AM05 gives RhPtAs (space group F-43m) (remark: without LO-TO splitting) a highest optical phonon frequency at Γ of 220 cm-1.
DFT (PBEsol) gives Au1 Pt1 Rh1 Y1 (space group Pmmm, #47) an E_f of -0.76 eV per atom.
DFT (PBEsol) predicts that Bi1 O3 Sb1 (space group Pna2_1, #33) (-3% uniaxial strain along [100]) (remark: without LO-TO splitting) has a highest optical phonon frequency at Γ of 636 cm-1.
hybrid DFT (HSE06) predicts that HfMgB4 (space group P6/mmm) (1 + 1 superlattice) (remark: doubtful: it includes the strain energy of another functional's geometry) has an E_f of -0.57 eV per atom.
hybrid DFT (HSE06) gives Nb6 W1 Zn1 (space group I4/mmm, #139) a minimum optical phonon frequency ω_min at the Γ point (imaginary modes negative) of 90.75 cm-1.
DFT (LDA) predicts that Fe9 Si1 Sn2 (space group Immm, #71) (remark: doubtful: it includes the strain energy of another functional's geometry) has an E_f of -0.09 eV per atom.
rev-vdW-DF2 predicts that Sr2GeO4 (space group Ama2) (-1% biaxial strain in the (010) plane) has a calculated bandgap energy of 3.28 eV.
hybrid DFT (HSE06) predicts that Au1 Li1 Zr1 (space group I4mm, #107) (on the lattice of ZrAuCu) (remark: doubtful: the average over energy may be far from the value at the Fermi level itself, and can even change the other way) has an electronic DOS in a window of about ±0.2 eV centered on the Fermi energy of 0.183 states/eV per atom.